- substrate-free Hf0.5Zr0.5O2 film 5 cation layers thick, cut parallel to the (111) plane of the monoclinic P21/c crystal, Hf and Zr ordered in alternating planes, 1 × (O → 2 F) per face per 49 Å² surface cell: r2SCAN+rVV10 (remark: not checked against measurements) mean bond length of F bound to 1 cation (at the face with the lower vacuum level) 1.92 Å, mean Bader charge of F bound to 1 cation (at the face with the lower vacuum level) -0.70 e, mean bond length of F bound to 2 cations (at the face with the lower vacuum level) 2.14 Å, mean Bader charge of F bound to 2 cations (at the face with the lower vacuum level) -0.76 e, mean bond length of O bound to 2 cations (at the face with the lower vacuum level) 1.99 Å, mean Bader charge of O bound to 2 cations (at the face with the lower vacuum level) -1.25 e
- t-HfO2 (112) slab in vacuum (P42/nmc, 8 cation layers), both surfaces with 2 × (2 F in place of one O) per 36 Å² cell each, indexed to a 3.6 Å × 3.6 Å × 5.2 Å cell: r2SCAN+rVV10 (remark: not checked against measurements; it may have no barrier to the lower form; only metastable) mean bond length of F bound to 1 cation (at the face with the lower vacuum level) 1.89 Å, mean Bader charge of F bound to 1 cation (at the face with the lower vacuum level) -0.67 e, mean bond length of F bound to 2 cations (at the face with the lower vacuum level) 2.14 Å, mean Bader charge of F bound to 2 cations (at the face with the lower vacuum level) -0.75 e, mean bond length of O bound to 3 cations (at the face with the lower vacuum level) 2.05 Å, mean Bader charge of O bound to 3 cations (at the face with the lower vacuum level) -1.29 e
- a free-standing (110) film of 8 cation layers cut from monoclinic (P21/c) ZrO2, with 1 × (O replaced by 2 F) on each face per 39 Å² cell: r2SCAN+rVV10 (remark: not checked against measurements) mean bond length of F bound to 1 cation (at the surface) 1.92 Å, mean Bader charge of F bound to 1 cation (at the surface) -0.70 e, mean bond length of F bound to 2 cations (at the surface) 2.16 Å, mean Bader charge of F bound to 2 cations (at the surface) -0.78 e, mean bond length of O bound to 3 cations (at the surface) 2.10 Å, mean Bader charge of O bound to 3 cations (at the surface) -1.30 e
- freestanding (110)-oriented cubic fluorite CeO2 (Fm-3m) film 8 cation layers thick, after adsorption of 2 HF per 42 Å² on each of the two surfaces: r2SCAN+rVV10 (remark: not checked against measurements; sensitive to the arrangement of H) mean bond length of F bound to 1 cation (at the face with the higher vacuum level) 2.05 Å, mean Bader charge of F bound to 1 cation (at the face with the higher vacuum level) -0.65 e, mean bond length of O bound to 3 cations (at the face with the higher vacuum level) 2.26 Å, mean Bader charge of O bound to 3 cations (at the face with the higher vacuum level) -1.15 e, mean bond length of OH bound to 3 cations (at the face with the higher vacuum level) 2.47 Å, mean Bader charge of OH bound to 3 cations (at the face with the higher vacuum level) -0.64 e